Simulation summary

## ZnTa2O6 (space group Pbcn)
r2SCAN results
hole Frohlich coupling: 3.56
hole polaron binding: 288 meV
hole polaron mass: 6.8 m_e

## Mg4Te3Se (space group R3m)
r2SCAN+rVV10 and r2SCAN results
hole Frohlich coupling: 1.48
hole polaron binding: 56 meV
hole polaron mass: 1.8 m_e

## Ba3BPS7 (space group Pnma)
r2SCAN+rVV10 and r2SCAN results
hole Frohlich coupling: 4.02
hole polaron binding: 98 meV

## K4CdBr6 (space group R-3c)
r2SCAN+rVV10 and r2SCAN results
hole Frohlich coupling: 7.72